r2SCAN+rVV10 gives Cu(111)/Zr-terminated Zr2SnC(0001) a work of separation of 3.89 J/m², a work of adhesion (at most twice the metal's surface energy) of 3.71 J/m², a contact angle of 0 degrees and a spacing of 2.38 Å.